Relaxed structures from a DFT study of the aqueous cleavage of the Si-N bond of Si(OH)3-NH2 (a cluster model of silicon nitride) by H2SO4; 3 further explicit waters, its parts already together

They can include metastable forms and fragments. Learned potentials proposed many of the starting structures.

The reactants' complex (13 H, 1 N, 10 O, 1 S and 1 Si atoms, singlet), relaxed in B3LYP-D4 in a continuum of water:
26
pbc="F F F"
O 1.009 1.411 0.776
Si 1.496 -0.126 0.913
O 0.412 -1.082 1.631
O 2.193 -0.683 -0.426
N 2.901 -0.146 2.083
O -2.658 1.424 -0.622
S -2.531 0.953 0.875
O -3.865 1.083 1.418
O -1.533 1.817 1.521
O -2.056 -0.448 0.833
O -1.679 -2.026 -1.433
O -0.407 1.717 -1.821
O 0.481 -0.801 -2.449
H 0.113 1.652 1.137
H -0.546 -0.921 1.42
H 1.631 -0.774 -1.251
H 2.633 0.178 3.023
H 3.68 0.456 1.778
H 0.246 1.917 -1.126
H 0.718 -1.131 -3.33
H -1.743 1.516 -1.095
H -1.516 -2.92 -1.095
H -0.106 0.849 -2.185
H -1.873 -1.486 -0.635
H -0.301 -1.339 -2.141
H 3.298 -1.09 2.202

An intermediate (13 H, 1 N, 10 O, 1 S and 1 Si atoms, singlet), relaxed in B3LYP-D4 in a continuum of water:
26
pbc="F F F"
O 1.34 1.499 1.726
Si 1.267 0.206 0.709
O -0.24 -0.43 1.576
O 2.05 -1.231 0.891
N 2.836 0.886 -0.162
O -0.713 0.524 -2.828
S 0.315 -0.234 -2.124
O -0.056 -1.63 -1.894
O 1.648 -0.09 -2.693
O 0.353 0.46 -0.695
O -2.843 1.401 -1.224
O -2.181 1.229 1.405
O -1.163 -2.568 0.443
H 0.698 1.55 2.449
H -0.604 -1.31 1.215
H 1.602 -1.953 1.355
H 3.674 0.802 0.422
H 3.021 0.393 -1.044
H -1.038 0.218 1.553
H -0.727 -3.396 0.701
H -2.119 1.079 -1.806
H -3.607 0.848 -1.449
H -2.976 0.961 1.891
H -2.451 1.272 0.448
H -0.827 -2.365 -0.46
H 2.739 1.878 -0.4
